Relaxed structures from a DFT study of CO adsorbed on Mo(321) precovered with 9.0 CO per nm²

They can include metastable forms and reference structures, such as a clean host or a free molecule. Learned potentials proposed many of the starting structures, and made any amorphous part.

A slab (C11Mo66O11), relaxed in rev-vdW-DF2 with the first 30 atoms held:
88
Lattice="9.9571 0 0 -1.9914 11.1768 0 0 0 25" pbc="T T F"
Mo 0 0 6
Mo 7.966 1.863 6
Mo 5.974 3.726 6
Mo 3.983 5.588 6
Mo 1.991 7.451 6
Mo 0 9.314 6
Mo 2.987 0.532 6.841
Mo 0.996 2.395 6.841
Mo 8.961 4.258 6.841
Mo 6.97 6.121 6.841
Mo 4.978 7.983 6.841
Mo 2.987 9.846 6.841
Mo 5.974 1.065 7.683
Mo 3.983 2.927 7.683
Mo 1.991 4.79 7.683
Mo 0 6.653 7.683
Mo 7.966 8.516 7.683
Mo 5.974 10.379 7.683
Mo 8.961 1.597 8.525
Mo 6.97 3.46 8.525
Mo 4.978 5.322 8.525
Mo 2.987 7.185 8.525
Mo 0.996 9.048 8.525
Mo -0.996 10.911 8.525
Mo 3.983 0.266 9.366
Mo 1.991 2.129 9.366
Mo 0 3.992 9.366
Mo 7.966 5.854 9.366
Mo 5.974 7.717 9.366
Mo 3.983 9.58 9.366
Mo 6.958 0.795 10.201
Mo 4.974 2.648 10.168
Mo 2.996 4.527 10.186
Mo 1.007 6.38 10.198
Mo -0.993 8.231 10.208
Mo 6.969 10.111 10.192
Mo 7.971 3.177 11.029
Mo 5.994 5.065 11.019
Mo 2.035 8.764 11.036
Mo 0.027 1.32 11.089
Mo 4.021 6.918 11.056
Mo 0.048 10.617 11.062
Mo 2.992 1.875 11.84
Mo 5.019 0.006 11.924
Mo 1.005 3.704 11.919
Mo -0.972 5.535 11.919
Mo 7.002 7.436 11.918
Mo 5.011 9.293 11.918
Mo 7.982 0.47 12.698
Mo 6.038 2.406 12.736
Mo 4.093 4.128 12.675
Mo 2.096 5.998 12.681
Mo 0.065 7.86 12.74
Mo 8.016 9.775 12.693
Mo 7.037 4.823 13.544
Mo 0.927 10.314 13.528
Mo 0.91 1.01 13.556
Mo 4.968 6.601 13.634
Mo 9 2.891 13.719
Mo 2.954 8.553 13.664
Mo 3.701 1.581 14.335
C 7.211 1.838 14.434
C 3.484 5.261 14.414
C 1.465 7.16 14.413
Mo 7.924 7.452 14.448
Mo 5.944 9.269 14.389
C 7.258 11.075 14.399
Mo 5.827 0.101 14.53
Mo 1.916 3.643 14.467
Mo -0.11 5.53 14.47
C -0.573 9.21 14.466
C 7.664 5.353 15.311
C -0.034 3.091 15.447
C 5.108 7.425 15.44
C 2.892 9.444 15.417
O 6.945 1.395 15.627
O 3.047 4.972 15.586
O 1.079 6.831 15.585
O -0.998 8.833 15.611
O 6.901 10.683 15.569
C 2.532 0.733 15.766
C 4.473 2.621 15.924
O 8.371 5.911 16.184
O 0.746 3.288 16.375
O 5.352 8.044 16.437
O 3.075 10.083 16.424
O 1.96 0.339 16.702
O 4.896 3.143 16.857

A slab (C11Mo66O11), relaxed in rev-vdW-DF2 with the first 30 atoms held:
88
Lattice="9.9571 0 0 -1.9914 11.1768 0 0 0 25" pbc="T T F"
Mo 0 0 6
Mo 7.966 1.863 6
Mo 5.974 3.726 6
Mo 3.983 5.588 6
Mo 1.991 7.451 6
Mo 0 9.314 6
Mo 2.987 0.532 6.841
Mo 0.996 2.395 6.841
Mo 8.961 4.258 6.841
Mo 6.97 6.121 6.841
Mo 4.978 7.983 6.841
Mo 2.987 9.846 6.841
Mo 5.974 1.065 7.683
Mo 3.983 2.927 7.683
Mo 1.991 4.79 7.683
Mo 0 6.653 7.683
Mo 7.966 8.516 7.683
Mo 5.974 10.379 7.683
Mo 8.961 1.597 8.525
Mo 6.97 3.46 8.525
Mo 4.978 5.322 8.525
Mo 2.987 7.185 8.525
Mo 0.996 9.048 8.525
Mo -0.996 10.911 8.525
Mo 3.983 0.266 9.366
Mo 1.991 2.129 9.366
Mo 0 3.992 9.366
Mo 7.966 5.854 9.366
Mo 5.974 7.717 9.366
Mo 3.983 9.58 9.366
Mo 6.971 0.791 10.189
Mo 4.965 2.676 10.198
Mo 2.978 4.531 10.2
Mo 0.999 6.379 10.191
Mo -0.976 8.247 10.197
Mo 6.988 10.078 10.2
Mo 5.973 5.049 11.033
Mo 3.992 6.912 11.016
Mo 0.042 10.63 11.034
Mo 0.052 1.312 11.055
Mo 8.002 3.184 11.069
Mo 2.03 8.774 11.103
Mo 1.022 3.713 11.836
Mo 5.003 0.015 11.885
Mo 3.044 1.862 11.916
Mo -0.973 5.566 11.909
Mo 6.981 7.394 11.931
Mo 4.98 9.296 11.927
Mo 8.044 0.469 12.651
Mo 6.02 2.328 12.687
Mo 4.036 4.267 12.746
Mo 0.001 7.898 12.692
Mo 7.977 9.743 12.73
Mo 2.053 6.074 12.822
Mo 0.962 0.982 13.529
Mo 8.906 2.874 13.549
Mo 3.029 8.547 13.499
Mo 5.053 6.724 13.562
Mo 6.926 4.733 13.657
Mo 1.017 10.368 13.664
Mo -0.133 5.277 14.291
C 7.302 1.687 14.385
Mo 1.771 3.372 14.357
C 5.253 3.659 14.431
Mo 4.003 11.046 14.388
Mo 3.899 1.906 14.512
Mo 6.026 9.304 14.456
Mo 7.924 7.329 14.572
C -0.228 8.883 14.565
C 7.598 11.011 14.59
C 1.933 6.798 14.708
C 7.864 5.158 15.323
C 5.704 7.265 15.32
C 3.089 0.042 15.441
O 6.971 1.336 15.571
O 4.978 3.224 15.624
C 0.477 2.586 15.707
O -0.739 8.611 15.675
O 7.061 10.705 15.679
O 1.985 7.271 15.797
C 3.812 9.848 16.028
C 2.43 4.282 16.076
O 8.637 5.749 16.14
O 6.424 7.868 16.174
O 3.249 0.726 16.423
O -0.143 2.246 16.641
O 2.749 4.729 17.086
O 3.736 9.315 17.054

A slab (C11Mo66O11), relaxed in rev-vdW-DF2 with the first 30 atoms held:
88
Lattice="9.9571 0 0 -1.9914 11.1768 0 0 0 25" pbc="T T F"
Mo 0 0 6
Mo 7.966 1.863 6
Mo 5.974 3.726 6
Mo 3.983 5.588 6
Mo 1.991 7.451 6
Mo 0 9.314 6
Mo 2.987 0.532 6.841
Mo 0.996 2.395 6.841
Mo 8.961 4.258 6.841
Mo 6.97 6.121 6.841
Mo 4.978 7.983 6.841
Mo 2.987 9.846 6.841
Mo 5.974 1.065 7.683
Mo 3.983 2.927 7.683
Mo 1.991 4.79 7.683
Mo 0 6.653 7.683
Mo 7.966 8.516 7.683
Mo 5.974 10.379 7.683
Mo 8.961 1.597 8.525
Mo 6.97 3.46 8.525
Mo 4.978 5.322 8.525
Mo 2.987 7.185 8.525
Mo 0.996 9.048 8.525
Mo -0.996 10.911 8.525
Mo 3.983 0.266 9.366
Mo 1.991 2.129 9.366
Mo 0 3.992 9.366
Mo 7.966 5.854 9.366
Mo 5.974 7.717 9.366
Mo 3.983 9.58 9.366
Mo 6.969 0.797 10.192
Mo 4.966 2.657 10.202
Mo 2.982 4.51 10.168
Mo 1.005 6.389 10.186
Mo -0.984 8.242 10.197
Mo 6.973 10.094 10.209
Mo 5.98 5.039 11.029
Mo 4.003 6.928 11.019
Mo 0.044 10.627 11.036
Mo 0.047 1.303 11.062
Mo 7.992 3.183 11.09
Mo 2.029 8.781 11.056
Mo 0.999 3.738 11.84
Mo 3.026 1.869 11.924
Mo -0.987 5.567 11.919
Mo 6.993 7.397 11.919
Mo 5.01 9.298 11.918
Mo 3.019 11.156 11.918
Mo 8.016 0.459 12.695
Mo 5.989 2.332 12.699
Mo 4.046 4.269 12.737
Mo 2.101 5.99 12.675
Mo 0.105 7.862 12.681
Mo 8.031 9.722 12.738
Mo 0.926 0.998 13.528
Mo 5.045 6.685 13.544
Mo 8.874 2.873 13.555
Mo 2.977 8.463 13.633
Mo 7.008 4.754 13.72
Mo 0.963 10.417 13.665
Mo 1.706 3.439 14.336
C 7.257 1.758 14.399
C 5.218 3.7 14.435
C 1.493 7.122 14.414
C -0.522 9.022 14.415
Mo 5.931 9.312 14.448
Mo 3.95 11.132 14.39
Mo 3.834 1.965 14.531
Mo -0.075 5.506 14.468
Mo 7.856 7.391 14.469
C 7.39 11.067 14.464
C 5.675 7.211 15.311
C 2.897 0.13 15.418
C 7.935 4.948 15.447
C 3.124 9.284 15.441
O 6.901 1.368 15.569
O 4.953 3.259 15.628
O 1.059 6.832 15.587
O -0.911 8.692 15.585
O 6.967 10.691 15.61
C 0.531 2.586 15.759
C 2.466 4.465 15.94
O 6.384 7.769 16.183
O 3.082 0.771 16.424
O 8.715 5.144 16.376
O 3.367 9.902 16.438
O -0.042 2.192 16.695
O 2.879 4.976 16.883

A slab (C11Mo66O11), relaxed in rev-vdW-DF2 with the first 30 atoms held:
88
Lattice="9.9571 0 0 -1.9914 11.1768 0 0 0 25" pbc="T T F"
Mo 0 0 6
Mo 7.966 1.863 6
Mo 5.974 3.726 6
Mo 3.983 5.588 6
Mo 1.991 7.451 6
Mo 0 9.314 6
Mo 2.987 0.532 6.841
Mo 0.996 2.395 6.841
Mo 8.961 4.258 6.841
Mo 6.97 6.121 6.841
Mo 4.978 7.983 6.841
Mo 2.987 9.846 6.841
Mo 5.974 1.065 7.683
Mo 3.983 2.927 7.683
Mo 1.991 4.79 7.683
Mo 0 6.653 7.683
Mo 7.966 8.516 7.683
Mo 5.974 10.379 7.683
Mo 8.961 1.597 8.525
Mo 6.97 3.46 8.525
Mo 4.978 5.322 8.525
Mo 2.987 7.185 8.525
Mo 0.996 9.048 8.525
Mo -0.996 10.911 8.525
Mo 3.983 0.266 9.366
Mo 1.991 2.129 9.366
Mo 0 3.992 9.366
Mo 7.966 5.854 9.366
Mo 5.974 7.717 9.366
Mo 3.983 9.58 9.366
Mo 6.964 0.801 10.187
Mo 4.965 2.672 10.202
Mo 2.982 4.515 10.174
Mo 1.003 6.386 10.191
Mo -0.979 8.244 10.196
Mo 6.969 10.094 10.208
Mo 5.984 5.042 11.033
Mo 4.01 6.918 11.004
Mo 0.039 10.628 11.03
Mo 0.045 1.306 11.067
Mo 7.994 3.184 11.097
Mo 2.038 8.779 11.092
Mo 4.994 0.004 11.878
Mo 3.026 1.87 11.927
Mo 0.993 3.735 11.856
Mo -0.983 5.568 11.925
Mo 6.997 7.403 11.918
Mo 5.007 9.306 11.911
Mo 8.027 0.465 12.689
Mo 5.997 2.322 12.709
Mo 4.05 4.276 12.744
Mo 2.097 5.998 12.684
Mo 0.079 7.869 12.687
Mo 8.024 9.73 12.729
Mo 0.938 0.991 13.531
Mo 5.029 6.715 13.524
Mo 2.952 8.459 13.528
Mo 8.869 2.861 13.579
Mo 7.013 4.761 13.72
Mo 0.964 10.416 13.669
Mo 1.723 3.441 14.337
C 7.18 1.669 14.388
C 5.239 3.688 14.437
C 1.483 7.156 14.414
C -0.517 9.065 14.44
Mo 3.898 10.979 14.369
Mo 3.85 1.96 14.543
Mo -0.066 5.511 14.476
Mo 7.849 7.386 14.462
Mo 5.952 9.313 14.457
C 7.369 11.09 14.461
C 5.661 7.22 15.298
C 7.944 4.931 15.446
C 3.069 0.077 15.45
O 6.883 1.295 15.57
O 4.97 3.259 15.634
O 1.064 6.871 15.59
O -0.923 8.706 15.587
O 6.985 10.702 15.616
C 0.554 2.594 15.768
C 2.497 4.5 15.913
C 3.538 9.637 15.858
O 6.393 7.781 16.159
O 3.231 0.776 16.427
O 8.725 5.128 16.376
O -0.026 2.201 16.7
O 2.923 5.031 16.84
O 3.348 8.974 16.797

A slab (C11Mo66O11), relaxed in rev-vdW-DF2 with the first 30 atoms held:
88
Lattice="9.9571 0 0 -1.9914 11.1768 0 0 0 25" pbc="T T F"
Mo 0 0 6
Mo 7.966 1.863 6
Mo 5.974 3.726 6
Mo 3.983 5.588 6
Mo 1.991 7.451 6
Mo 0 9.314 6
Mo 2.987 0.532 6.841
Mo 0.996 2.395 6.841
Mo 8.961 4.258 6.841
Mo 6.97 6.121 6.841
Mo 4.978 7.983 6.841
Mo 2.987 9.846 6.841
Mo 5.974 1.065 7.683
Mo 3.983 2.927 7.683
Mo 1.991 4.79 7.683
Mo 0 6.653 7.683
Mo 7.966 8.516 7.683
Mo 5.974 10.379 7.683
Mo 8.961 1.597 8.525
Mo 6.97 3.46 8.525
Mo 4.978 5.322 8.525
Mo 2.987 7.185 8.525
Mo 0.996 9.048 8.525
Mo -0.996 10.911 8.525
Mo 3.983 0.266 9.366
Mo 1.991 2.129 9.366
Mo 0 3.992 9.366
Mo 7.966 5.854 9.366
Mo 5.974 7.717 9.366
Mo 3.983 9.58 9.366
Mo 6.968 0.801 10.186
Mo 4.964 2.659 10.196
Mo 2.981 4.512 10.17
Mo 1.011 6.383 10.18
Mo -0.983 8.242 10.208
Mo 6.968 10.1 10.2
Mo 5.973 5.035 11.013
Mo 4.009 6.925 11.043
Mo 0.047 10.629 11.038
Mo 0.049 1.307 11.064
Mo 7.987 3.187 11.087
Mo 2.036 8.771 11.065
Mo 0.992 3.731 11.844
Mo 3.022 1.866 11.927
Mo -0.99 5.559 11.903
Mo 6.985 7.412 11.93
Mo 5.021 9.313 11.916
Mo 3.021 11.156 11.91
Mo 8.039 0.478 12.689
Mo 5.982 2.321 12.699
Mo 4.02 4.262 12.723
Mo 2.076 5.984 12.685
Mo 0.084 7.851 12.669
Mo 8.066 9.743 12.731
Mo 0.922 1.031 13.528
Mo 8.863 2.904 13.564
Mo 5.046 6.688 13.559
Mo 6.936 4.765 13.666
Mo 2.965 8.453 13.659
Mo 0.964 10.4 13.672
C 7.242 1.734 14.379
Mo 1.701 3.458 14.353
C 5.211 3.688 14.423
Mo 8.005 7.367 14.418
C -0.568 9.083 14.392
C 7.362 11.027 14.416
Mo 3.945 11.115 14.392
Mo 3.809 1.974 14.528
Mo -0.123 5.47 14.454
C 1.575 7.051 14.459
Mo 5.91 9.34 14.468
C 2.765 0.183 15.376
C 7.75 5.2 15.374
C 5.085 7.482 15.378
C 2.815 9.422 15.385
O 6.902 1.352 15.559
O 4.948 3.253 15.62
O 1.075 6.795 15.592
O -0.955 8.714 15.574
O 6.985 10.683 15.6
C 0.418 2.749 15.755
C 2.521 4.473 15.935
O 8.465 5.727 16.251
O 2.93 0.804 16.398
O 5.392 8.135 16.359
O 3.107 10.03 16.381
O -0.218 2.404 16.674
O 2.946 4.999 16.865

A slab (C11Mo66O11), relaxed in rev-vdW-DF2 with the first 30 atoms held:
88
Lattice="9.9571 0 0 -1.9914 11.1768 0 0 0 25" pbc="T T F"
Mo 0 0 6
Mo 7.966 1.863 6
Mo 5.974 3.726 6
Mo 3.983 5.588 6
Mo 1.991 7.451 6
Mo 0 9.314 6
Mo 2.987 0.532 6.841
Mo 0.996 2.395 6.841
Mo 8.961 4.258 6.841
Mo 6.97 6.121 6.841
Mo 4.978 7.983 6.841
Mo 2.987 9.846 6.841
Mo 5.974 1.065 7.683
Mo 3.983 2.927 7.683
Mo 1.991 4.79 7.683
Mo 0 6.653 7.683
Mo 7.966 8.516 7.683
Mo 5.974 10.379 7.683
Mo 8.961 1.597 8.525
Mo 6.97 3.46 8.525
Mo 4.978 5.322 8.525
Mo 2.987 7.185 8.525
Mo 0.996 9.048 8.525
Mo -0.996 10.911 8.525
Mo 3.983 0.266 9.366
Mo 1.991 2.129 9.366
Mo 0 3.992 9.366
Mo 7.966 5.854 9.366
Mo 5.974 7.717 9.366
Mo 3.983 9.58 9.366
Mo 6.963 0.786 10.181
Mo 4.989 2.652 10.184
Mo 2.992 4.511 10.201
Mo 0.989 6.387 10.213
Mo -0.982 8.251 10.177
Mo 6.944 10.118 10.175
Mo 0.03 1.329 11.049
Mo 0.059 10.629 11.033
Mo 7.987 3.191 11.073
Mo 6.005 5.015 11.055
Mo 4.017 6.907 11.065
Mo 2.039 8.768 11.083
Mo 7.015 7.401 11.839
Mo 2.997 1.829 11.888
Mo 1.008 3.727 11.902
Mo -0.971 5.558 11.934
Mo 3.027 11.169 11.891
Mo 5.063 9.28 12.057
Mo 7.975 9.828 12.61
Mo 7.985 0.574 12.729
Mo 5.997 2.313 12.713
Mo 4.025 4.196 12.671
Mo 1.995 6.019 12.72
Mo -0.028 7.956 12.736
Mo 1.039 1.091 13.476
Mo 4.902 6.583 13.51
Mo 2.78 8.42 13.541
Mo 0.879 10.354 13.6
Mo 9.08 2.954 13.716
Mo 6.943 4.731 13.695
Mo 7.752 7.352 14.246
C 4.795 8.783 14.238
Mo 3.858 10.736 14.333
Mo 3.911 1.601 14.418
Mo 2.088 3.554 14.388
C -0.855 9.432 14.42
C 3.459 5.455 14.516
Mo -0.172 5.697 14.527
C 1.276 7.327 14.474
C 8.994 1.073 14.564
C 5.631 3.21 14.597
Mo 6.581 9.874 14.695
O 5.72 8.056 15.115
C 9.083 3.82 15.488
C 6.58 5.426 15.543
O -1.482 9.043 15.527
O 9.232 0.391 15.639
O 2.998 5.039 15.621
O 5.113 2.974 15.702
O 0.879 7.017 15.667
C 3.719 0.098 15.776
C 1.821 2.346 16.024
C 6.507 0.47 16.057
O -0.682 4.5 16.468
O 6.373 5.664 16.664
O 1.544 10.634 16.747
O 1.56 1.842 17.035
O 6.787 0.961 17.06

A slab (C10Mo66O10), relaxed in rev-vdW-DF2 with the first 30 atoms held:
86
Lattice="9.9571 0 0 -1.9914 11.1768 0 0 0 25" pbc="T T F"
Mo 0 0 6
Mo 7.966 1.863 6
Mo 5.974 3.726 6
Mo 3.983 5.588 6
Mo 1.991 7.451 6
Mo 0 9.314 6
Mo 2.987 0.532 6.841
Mo 0.996 2.395 6.841
Mo 8.961 4.258 6.841
Mo 6.97 6.121 6.841
Mo 4.978 7.983 6.841
Mo 2.987 9.846 6.841
Mo 5.974 1.065 7.683
Mo 3.983 2.927 7.683
Mo 1.991 4.79 7.683
Mo 0 6.653 7.683
Mo 7.966 8.516 7.683
Mo 5.974 10.379 7.683
Mo 8.961 1.597 8.525
Mo 6.97 3.46 8.525
Mo 4.978 5.322 8.525
Mo 2.987 7.185 8.525
Mo 0.996 9.048 8.525
Mo -0.996 10.911 8.525
Mo 3.983 0.266 9.366
Mo 1.991 2.129 9.366
Mo 0 3.992 9.366
Mo 7.966 5.854 9.366
Mo 5.974 7.717 9.366
Mo 3.983 9.58 9.366
Mo 6.959 0.783 10.185
Mo 4.986 2.651 10.184
Mo 2.989 4.511 10.197
Mo 0.993 6.388 10.213
Mo -0.977 8.251 10.178
Mo 6.954 10.118 10.175
Mo 0.062 10.636 11.034
Mo 0.028 1.328 11.054
Mo 7.992 3.192 11.072
Mo 6.004 5.011 11.056
Mo 4.022 6.906 11.061
Mo 2.038 8.775 11.072
Mo 7.03 7.396 11.843
Mo 2.982 1.838 11.883
Mo 0.998 3.735 11.913
Mo -0.967 5.555 11.929
Mo 3.03 11.169 11.908
Mo 5.088 9.262 12.043
Mo 7.993 9.828 12.614
Mo 7.977 0.563 12.72
Mo 5.987 2.308 12.723
Mo 4.01 4.205 12.668
Mo 1.998 6.034 12.709
Mo -0.013 7.971 12.729
Mo 1.02 1.087 13.493
Mo 4.91 6.58 13.504
Mo 2.81 8.453 13.525
Mo 0.878 10.379 13.607
Mo 9.072 2.927 13.737
Mo 6.967 4.735 13.689
Mo 7.786 7.347 14.24
C 4.84 8.744 14.219
Mo 3.889 10.697 14.302
Mo 3.902 1.646 14.406
Mo 2.076 3.57 14.411
C 3.497 5.413 14.521
Mo -0.135 5.692 14.512
C 1.322 7.36 14.48
C -0.823 9.487 14.461
C 8.893 1.062 14.609
C 5.722 3.159 14.627
Mo 6.568 9.852 14.679
O 5.77 8.015 15.112
C 9.125 3.825 15.492
C 6.606 5.411 15.543
O -1.461 9.074 15.541
O 3.022 5.039 15.634
C 4.258 0.147 15.651
O 8.985 0.396 15.714
O 5.208 2.924 15.726
O 0.901 7.036 15.655
C 1.831 2.3 15.996
O 2.832 10.575 16.426
O -0.625 4.522 16.46
O 6.403 5.64 16.666
O 1.594 1.733 16.983
